Simulation summary

Q: What does r2SCAN+rVV10 give for the etch step (*O)2SiF2 + HCl(g) → (*O)SiClF2 + *OH (HCl breaking the Si-O back bond; once the site has reacted with 2 HF) on bare α-quartz SiO₂(0001) closed by siloxane bridges (1.44 nm² cell) (remark: charges from the smooth valence density)?
A: The net charge of the gas-derived atoms at the transition state from Bader analysis is -0.03 e and the total Bader charge of the gas-derived atoms in the adsorbed product state is -0.05 e.

Task: estimate the r2SCAN+rVV10 result for the reaction TiCl4 → TiCl3* + Cl* (dissociative adsorption) on bare GaN(10-10) (0.99 nm² cell) (remark: other bonds change too; the saddle covers only a later part of the step; charges from the smooth valence density).
Answer: TS Bader charge summed over the atoms from the gas -0.24 e

Task: estimate the r2SCAN+rVV10 result for the etch step CHF3(g) → CF2 (near the surface, with no covalent bond to it) + F (on 2 Ga) + H (on 1 O) (CHF3 breaking its C-F bond) on clean β-Ga₂O₃(010) surface (1.37 nm² cell) (remark: the surface is metastable, as it has a lower form; charges from the smooth valence density).
Answer: total Bader charge of the gas-derived atoms in the adsorbed product state -0.04 e